When GeSb2STe3 (R3m) is calculated with rev-vdW-DF2, the theoretical electronic band gap is 0.28 eV.
We ran HSE06@PBE on Bi2Te3 (R-3m) and found that its theoretical electronic band gap is 0.54 eV. In experiments on it, the band gap is 0.15 eV (0 K).
When the (10-10) wurtzite CSi surface (21.4 Å film, hydrogen-capped) is calculated with PBE, the theoretical electronic band gap is 2.46 eV. In the lab, bulk CSi (2H, P63mc) shows a band gap of 3.3 eV (298 K, indirect, approximate).
We ran HSE06@PBE on a sheet of PbBrI (P3m1) (1 layer) and found that its theoretical electronic band gap is 3.49 eV.
We ran HSE06@PBE on HfO<sub>6</sub>Sr<sub>2</sub>Zr (I4/m, tetragonal) and found that its theoretical electronic band gap is 5.77 eV.
We ran PBE0@PBE on the (110) ordered Sn<sub>0.5</sub>Si<sub>0.5</sub>O<sub>2</sub> surface (C222<sub>1</sub>, orthorhombic) (5.1 Å film) and found that its theoretical electronic band gap is 5.19 eV.
When the (10-10) N<sub>3</sub>Sc<sub>2</sub>V surface (P-3m1, trigonal) (5.2 Å film) is calculated with PBE, the theoretical electronic band gap is 0.00 eV.
When the (110) face of orthorhombic tridymite (O<sub>2</sub>Si) (C222<sub>1</sub>, orthorhombic) (13.2 Å film) is calculated with HSE06@PBE, the theoretical electronic band gap is 3.50 eV. Measurements on bulk O2Si (amorphous, fused silica) find a band gap of 9.0 eV (298 K).